r2SCAN gives carbon at an interstitial site in diamond cubic silicon (net spin moment: 1 μB for charge +1, 0 μB for charge 0) (remark: such values missed their lab check) a Franck–Condon relaxation energy in charge state +1 after a vertical transition from charge state 0 of 0.08 eV, a Huang–Rhys factor on the q = +1 potential energy surface, starting from the q = 0 structure of 2.6, an effective phonon frequency ħΩ for charge state +1 in the +1/0 configuration coordinate diagram of 32 meV, a Franck–Condon relaxation energy in charge state 0 after a vertical transition from charge state +1 of 0.09 eV, a Huang–Rhys factor on the q = 0 potential energy surface, starting from the q = +1 structure of 2.6 and an effective phonon frequency ħΩ for charge state 0 in the +1/0 configuration coordinate diagram of 34 meV.

HSE06 gives As on Si's site next to interstitial H in 4H-SiC (space group P63mc) (on the quasi-cubic site of Si, net spin 0 μB at charge +2 and 1 μB at charge +1, in a metastable form at charge +2) (remark: one charge is never the lowest (negative U); the pair isn't bound at some charges; from an extrapolated curve; such values missed their lab check) a Franck–Condon relaxation energy in charge state +1 after a vertical transition from charge state +2 of 2.66 eV.

DD-r2SCAN predicts that hafnium-site silver in HZO (space group Pc, monoclinic) (net spin moment: 1 μB for charge 0, 0 μB for charge -1) (remark: such values missed their lab check) has a Franck–Condon relaxation energy in charge state 0 after a vertical transition from charge state -1 of 0.99 eV, a Huang–Rhys factor on the q = 0 potential energy surface, starting from the q = -1 structure of 23, an effective phonon frequency ħΩ for charge state 0 in the 0/-1 configuration coordinate diagram of 35 meV, a Franck–Condon relaxation energy in charge state -1 after a vertical transition from charge state 0 of 1.32 eV, a Huang–Rhys factor on the q = -1 potential energy surface, starting from the q = 0 structure of 30 and an effective phonon frequency ħΩ for charge state -1 in the 0/-1 configuration coordinate diagram of 40 meV.

DD-r2SCAN gives the complex formed by an oxygen vacancy defect and hafnium-site aluminum in baddeleyite-type hafnium oxide (on O bonded to 4 Hf at 2.20 Å on average, magnetization 0 μB per cell at charge -1 and 1 μB per cell at charge -2) (remark: the pair isn't bound at some charges; such values missed their lab check) a Franck–Condon relaxation energy in charge state -1 after a vertical transition from charge state -2 of 0.93 eV, a Huang–Rhys factor on the q = -1 potential energy surface, starting from the q = -2 structure of 25, an effective phonon frequency ħΩ for charge state -1 in the -1/-2 configuration coordinate diagram of 29 meV and an effective phonon frequency ħΩ for charge state -2 in the -1/-2 configuration coordinate diagram of 28 meV.